Computed values

Q: What does r2SCAN give for EuZn2As2 [P-3m1, no. 164]?
A: The mean Eu Bader volume is 20.2 Å3, the mean Zn Bader volume is 15.4 Å3 and the mean As Bader volume is 28.6 Å3.